{"compound": "(1 0 0)-oriented orthorhombic CuGdO3 surface", "space_group": "Pnma", "system": "slab thickness = 6.2 Å", "method": "r2SCAN", "CBM depth below vacuum [eV]": 5.48}
{"compound": "(0 1 0)-oriented triclinic CsSSe2V surface", "space_group": "P-1", "system": "slab thickness = 6.6 Å", "method": "r2SCAN+rVV10", "CBM depth below vacuum [eV]": 4.13}
{"compound": "(0 0 1)-oriented monoclinic FFeO3Te surface", "space_group": "P21/c", "system": "slab thickness = 12.3 Å", "method": "r2SCAN", "remark": "not the ground state", "CBM depth below vacuum [eV]": 4.88}
{"compound": "CdSn4Te5", "space_group": "I4", "system": "(110) surface, 13.9 Å film", "method": "mTASK", "CBM depth below vacuum [eV]": 3.76}
{"compound": "CsBrF6", "space_group": "R-3m", "system": "(11-20) surface, 14.4 Å film", "method": "PBEsol", "CBM depth below vacuum [eV]": 4.48}
{"compound": "MoS6WZr", "system": "2D sheet", "method": "r2SCAN", "CBM depth below vacuum [eV]": 5.93}
{"compound": "(1 0 0)-oriented monoclinic B2Ba2MgS6 surface", "space_group": "C2/m", "system": "slab thickness = 9.9 Å", "method": "MGGAC", "CBM depth below vacuum [eV]": 2.07}
{"compound": "(1 0 0)-oriented orthorhombic O4TaY surface", "space_group": "Pmn21", "system": "slab thickness = 3.5 Å", "method": "r2SCAN+rVV10", "CBM depth below vacuum [eV]": 2.06}
{"compound": "(1 0 0)-oriented tetragonal ClEuF surface", "space_group": "P4/nmm", "system": "slab thickness = 6.0 Å", "method": "HSEsol", "CBM depth below vacuum [eV]": 1.44}
{"compound": "(0 1 0)-oriented monoclinic AgGaS3Zn surface", "space_group": "Cm", "system": "slab thickness = 5.7 Å", "method": "HISS", "CBM depth below vacuum [eV]": 3.64}
{"compound": "(0 1 0)-oriented monoclinic La2O6TiZn surface", "space_group": "P21/c", "system": "slab thickness = 11.2 Å", "method": "PBEsol+U", "CBM depth below vacuum [eV]": 2.44}
{"compound": "(1 1 0)-oriented cubic MgO2 surface", "space_group": "Pa-3", "system": "slab thickness = 3.4 Å", "method": "mBEEF", "CBM depth below vacuum [eV]": 2.63}
{"compound": "(0 0 1)-oriented monoclinic Mg3MoN4 surface", "space_group": "C2/m", "system": "slab thickness = 12.1 Å", "method": "HISS", "CBM depth below vacuum [eV]": 1.56}
{"compound": "Cd2H2O3", "system": "2D sheet", "method": "r2SCAN+D4", "CBM depth below vacuum [eV]": 2.41}
{"compound": "Ba3Se2Po", "space_group": "P-3m1", "system": "(10-10) surface, 12.3 Å film", "method": "r2SCAN", "CBM depth below vacuum [eV]": 2.47}
{"compound": "monoclinic S3Sb2", "space_group": "P21/c", "system": "2D sheet, 2 layers thick", "method": "HISS", "CBM depth below vacuum [eV]": 3.63}
{"compound": "hexagonal YH3O3", "space_group": "P63/m", "system": "(10-10) surface, 10.8 Å film", "method": "r2SCAN", "CBM depth below vacuum [eV]": 1.54}
{"compound": "(1 0 0)-oriented orthorhombic BeTe3Zn2 surface", "space_group": "Imm2", "system": "slab thickness = 10.4 Å", "method": "HSE06", "CBM depth below vacuum [eV]": 3.12}
{"compound": "(0 1 0)-oriented monoclinic ClCuIn2Se3 surface", "space_group": "Cm", "system": "slab thickness = 4.1 Å", "method": "LDA", "CBM depth below vacuum [eV]": 4.56}
{"compound": "(0 1 0)-oriented monoclinic AsGa4InP4 surface", "space_group": "Cm", "system": "slab thickness = 3.9 Å", "method": "HSE06", "CBM depth below vacuum [eV]": 3.41}
{"compound": "(0 1 0)-oriented orthorhombic GaO4Ta surface", "space_group": "Pbcn", "system": "slab thickness = 17.4 Å", "method": "r2SCAN", "CBM depth below vacuum [eV]": 3.75}
{"compound": "(11-20)-oriented rhombohedral AsLaSbY surface", "space_group": "R3m", "system": "slab thickness = 6.5 Å", "method": "r2SCAN+SOC", "CBM depth below vacuum [eV]": 3.57}
{"compound": "B2C2Sr", "system": "(100) surface slab, ~8 Å slab cut parallel to the {110} planes of the tetragonal parent structure", "method": "HISS", "CBM depth below vacuum [eV]": 3.18}
{"compound": "CaO6S2", "system": "2D sheet", "method": "r2SCAN+D3(BJ)", "CBM depth below vacuum [eV]": 1.98}